First-principles data

[r2SCAN meta-GGA] sapphire (Al2O3), Co diffusing interstitially, path: the lowest for long-range travel along one line, charge +3 (remark: a change of spin could lower the barrier; the supercell may bias an open shell's anisotropy; a doubtful electronic state; not checked against measurements): slope of migration energy vs. tensile biaxial strain in the (001) plane = -128 meV/%, smallest signed change in migration barrier per unit tensile strain over all orientations, uniaxial stress along [100] = -61 meV/%, largest (most positive) strain coefficient of the migration energy among orientations, under uniaxial tension along [100] = -36 meV/%
[r2SCAN meta-GGA] cubic CaF2 (space group Fm-3m), Cr diffusing interstitially, path: the lowest for long-range travel, charge +1 (remark: depends on the cell's size; the supercell may bias an open shell's anisotropy; not checked against measurements): rate of change of the diffusion barrier with equibiaxial tensile strain in the (001) plane, lowest value over orientations = -115 meV/%, strain derivative of the migration barrier for biaxial strain in the (001) plane (tensile positive), maximum over orientations = -84 meV/%, smallest signed change in migration barrier per unit tensile strain over all orientations, uniaxial stress along [110] = -115 meV/%, largest (most positive) strain coefficient of the migration energy among orientations, under uniaxial tension along [110] = 70 meV/%
[r2SCAN meta-GGA] hafnon (HfSiO4), Co diffusing interstitially, path: the lowest for long-range travel along one line, charge 0 (remark: a rival form or path lies close; the supercell may bias an open shell's anisotropy; not checked against measurements): slope of migration energy vs. tensile biaxial strain in the (001) plane = -58 meV/%, smallest signed change in migration barrier per unit tensile strain over all orientations, uniaxial stress along [100] = -42 meV/%, largest (most positive) strain coefficient of the migration energy among orientations, under uniaxial tension along [100] = -13 meV/%
[r2SCAN meta-GGA] cassiterite (SnO2), Co diffusing interstitially, path: the lowest for long-range travel along one line, charge +3 (remark: a change of spin could lower the barrier; the supercell may bias an open shell's anisotropy; not checked against measurements): slope of migration energy vs. tensile biaxial strain in the (001) plane = -72 meV/%, dE_m/dε (uniaxial stress ∥ [100], tensile ε > 0) = -14 meV/%